At the a hydrogen-like model (on r2SCAN+rVV10's band mass) level, Cu at an interstitial site in ordered Sn<sub>0.75</sub>Ge<sub>0.25</sub>Te (R3m, rhombohedral) (remark: a hydrogen-like estimate) shows a donor energy level below the bottom of the conduction band of 0.00 eV and a min(E<sub>T</sub> − E<sub>V</sub>, E<sub>C</sub> − E<sub>T</sub>) for the deepest defect level of 0.00 eV.
According to r2SCAN, the (151) facet of Sc<sub>2</sub>Ir<sub>3</sub>Al (Cmmm, orthorhombic) has an E<sub>vac</sub> − E<sub>F</sub> of 4.02 eV.
At the r2SCAN level, RhAsPo (P2<sub>1</sub>3, cubic) shows a formation energy of -0.39 eV per atom.
According to TASK, ordered MgSiAs<sub>1.5</sub>P<sub>0.5</sub> (C2, monoclinic) has a computed band gap of 2.11 eV.
According to r2SCAN+rVV10, Sc5NS4 (Immm) has a formation energy of -2.09 eV per atom.
At the an optimally tuned hybrid with spin-orbit coupling level, AgZn3InS5 (P1) shows a computed band gap of 2.92 eV.
At the revTPSS level, CoPdSi (P4/nmm, tetragonal) shows a formation energy of -0.59 eV per atom.
According to r2SCAN, AgCuCdSiTe4 (I-4) has a minimum site-exchange energy of two unlike atoms of 0.11 eV.